compound; system; functional; remark; result
Si-I; lanthanum substitutional, optimal growth conditions for doping, La at -2.09 eV and Si at 0 eV on a chemical-potential scale where the pure elements are 0; r2SCAN with HSE06 band edges; "not converged with the cell's size; not checked against measurements"; "formation energy with Fermi level at valence band top (charge +1) 4.02 eV; formation energy with Fermi level at valence band top (charge 0) 4.62 eV; formation energy with Fermi level at valence band top (charge -1) 5.45 eV; formation energy with Fermi level in mid gap 4.59 eV"
rutile TiO₂ supercell (8 formula units) containing 2 oxygen vacancies and 4 La substituting for Ti; lowest arrangement found, stress-free, space group Cc, the ideal rutile cell's axes a ≤ b, single domain at 0 K and fixed strain; PBEsol; "the same calculation in r2SCAN+rVV10 missed its lab check; the rutile cell is probably only metastable; the rutile cell is partly reconstructed; undoped rutile TiO2 comes out much too soft"; "permittivity between fields of ±1 MV/cm (along c) 25.3; polarization induced by 1 MV/cm (along c, in the stiffer sense) 2.14 μC/cm²; energy density stored at 1 MV/cm (along c, in the stiffer sense) 1.07 J/cm³; polarization induced by 1 MV/cm (along c, in the softer sense) 2.16 μC/cm²; energy density stored at 1 MV/cm (along c, in the softer sense) 1.08 J/cm³"
pair of neutral Ni and Cs atoms in vacuum; lowest electronic state obtained, classical binary collision, repulsive part of the potential only, cesium on nickel at rest, incident energy in the lab frame; scalar-relativistic r2SCAN; not checked against measurements; "nuclear stopping cross section (at 326 eV) 590 eV Å²; nuclear stopping cross section (at 979 eV) 1150 eV Å²; nuclear stopping cross section (at 3264 eV) 2170 eV Å²; nuclear stopping cross section (at 9793 eV) 3450 eV Å²"
Σ3 [11̄0] asymmetric tilt grain boundary with (221̄)/(001) boundary planes in fcc Cu; -; PBEsol; the same calculation in r2SCAN missed its lab check; grain boundary energy 0.661 J/m²
pristine Mo(110); "reaction C6H9* + H2 → hexyne + H* at a full inhibitor layer of 3-hexyne (bound by hexyne → C6H9* + ½ H2; 3.3 per nm²), 1.54 nm² of surface per supercell"; RPBE//r2SCAN+rVV10; "r2SCAN+rVV10 missed its lab check on layers' densities and losses; the reference surface relaxed to a lower form"; "reaction energy (from the separated reactants to the adsorbed products) -0.79 eV; reaction energy (from the separated reactants to the separated products) -0.63 eV; desorption energy of the gaseous product 0.16 eV"
the reaction Ru(CO)* → Ru* + CO* on Ru(0001); -; harmonic transition-state theory on r2SCAN+rVV10//rev-vdW-DF2; the same calculation in rev-vdW-DF2 missed its lab check on barriers; "log10 of the forward rate constant in s⁻¹ (200 °C) 9.9; log10 of the forward rate constant in s⁻¹ (300 °C) 10.5; log10 of the forward rate constant in s⁻¹ (400 °C) 10.8; log10 of the backward rate constant in s⁻¹ (300 °C, per site at unit coverages) 8.3"
rearranged form of fluorinated rutile TiO2(110), with terminal F and bridging F, after replacing 0.9 O per nm² by 2 F each; reaction O(surface) + F2(g) → 2 F(surface) + 1/2 O2(g), periodic surface cell, 1.15 nm² in area; RPBE//r2SCAN+rVV10; "not checked against measurements; sensitive to the slab's thickness"; mean reaction energy (from zero up to this coverage) -3.75 eV
(101̄0) surface of fluorinated wurtzite-type ZnO, 11.9 F atoms/nm²; ligand transfer F* + Si(CH3)3(NMe2) → NMe2* + SiF(CH3)3, which hands NMe2 to a top Zn atom (originally bonded to 4 F and 1 O), periodic surface cell, 1.34 nm² in area; r2SCAN+rVV10; "not checked against measurements; the surface is metastable, as it has a lower form"; "adsorption energy before reaction (negative if bound) -1.62 eV; reaction energy (from the separated reactants to the separated products) -1.03 eV; reaction energy (from the separated reactants to the separated products, in the surface's lowest form found) -1.17 eV"
aqueous cleavage of the Si-O bond of Si(OH)2-O in the ring Si(OH)2O(Si(OH)2O)3 (a cluster model of SiO2) by HF; 3 additional explicit water molecules, 1 M etchant, associative mechanism; ωB97M-V/C-PCM//B3LYP-D4; this method missed its lab check; "Gibbs energy barrier at 25 °C (largest rise from the reactants or any minimum reached first) 63.4 kJ/mol; log10 of the Eyring rate per bond in s⁻¹ (25 °C, 1 mol/L of etchant) 1.7"
the aqueous reaction H2O + Si(OH)2(OSiH3)2 → SiH3(OH) + Si(OH)3(OSiH3); undissociated molecules at 1 mol/L in pure water, no explicit solvent; r2SCAN-D4/SMD//B3LYP-D4; checked against only a few measurements; Gibbs energy of reaction at 25 °C 5.2 kJ/mol
amorphous HfO₂ with 6.7×10¹⁴ OH/cm²; "reaction HfCl4 → HfCl3* + Cl* at a full inhibitor layer of ethanol (bound by EtOH + OH* → C2H5O* + H2O; 5.9 per nm²), less one molecule per cell,, 1.19 nm² of surface per supercell"; rev-vdW-DF2//r2SCAN+rVV10; "not checked against measurements; one patch of a glass that a learned potential made"; reaction energy (from the separated reactants to the adsorbed products) -0.48 eV
V_O in a-In-Zn-O (In:Zn = 1:3); 153-atom supercell, sample 5; HSE06 (relaxed in HSE06) + transition-state theory with r2SCAN prefactors; "a learned potential made the glass; not checked against measurements"; "log10 of the defect's diffusivity in cm²/s (charge +2, at 100 °C) -16.3; log10 of the defect's diffusivity in cm²/s (charge +2, at 200 °C) -12.9; log10 of the defect's diffusivity in cm²/s (charge +2, at 300 °C) -10.7; log10 of the defect's diffusivity in cm²/s (charge +2, at 400 °C) -9.2"